Formula, Space group, System, Functional, Remark, Result, experimental value
C5FeS5, C2/c, under 6 GPa, HSE06, -, calculated smallest direct gap 2.180 eV, -
CBrN, Pmmn, -, GW (G₀W₀@r2SCAN), -, calculated smallest direct gap 8.735 eV, -
orthorhombic WSnO4, -, [010]–[001] shear strain: +2.4%, PBEsol, doubtful: the differences between the cells may be largely numerical noise or rounding, calculated smallest direct gap 0.992 eV, "unstrained WSnO4 (β (cubic), P213): band gap = 2.7 eV (direct, approximate)"
Al5Sb3Te3, Pmm2, +1.5% (001) biaxial strain, HSE06, -, "calculated smallest direct gap 1.542 eV; energy relative to the unstrained cell 2.980 meV/atom; mean in-plane stress, positive in tension 1.028 GPa", -
MgPb3S3Se, R3m, +1.5% (0001) biaxial strain, HSE06, -, calculated smallest direct gap 1.111 eV; median energy of the optical transitions 3.759 eV, -
C26H18N4Ni, Cmc21, -, revPBE0, "doubtful: the k-mesh, or the interpolation on it, may be too coarse", calculated smallest direct gap 2.805 eV, -
Cu2HgGeS3Se, Cm, -, PBE0-1/3, -, calculated smallest direct gap 2.383 eV, -
Ba2InGaO5, Cm, +0.5% biaxial strain in the (001) plane, HSE06, -, calculated smallest direct gap 3.691 eV, -
BaHfAsPO8, Cm, +2.4% (100) biaxial strain, HSE06, -, "calculated smallest direct gap 6.352 eV; mean in-plane stress, positive in tension 3.309 GPa", -
C6H4Br2O2S, Pc, -, DD-r2SCANH, -, calculated smallest direct gap 5.692 eV, -
27H-SiC, -, +1% (0001) biaxial strain, HSE06, -, "calculated smallest direct gap 4.059 eV; energy relative to the unstrained cell 3.964 meV/atom; mean in-plane stress, positive in tension 6.056 GPa", "unstrained SiC (3C, F-43m): smallest direct gap = 6.0 eV (298 K)"
CaAg2SnSe4, I-42m, -, LDA, -, calculated smallest direct gap 0.455 eV, -
GaBN2, P-4m2, +1% [110] uniaxial strain, r2SCAN, -, calculated smallest direct gap 3.898 eV, -
K2PdHg2Cl8, C2/m, -, HSE06, -, calculated smallest direct gap 3.480 eV; hole mass (harmonic mean over directions) 2.853 m_e, -
Al2BAs3, Imm2, [001]–[100] shear strain: +0.75%, HSE06, -, calculated smallest direct gap 1.750 eV, -
Ag3AsSSe3, Cm, -, HSE06, -, calculated smallest direct gap 0.829 eV, -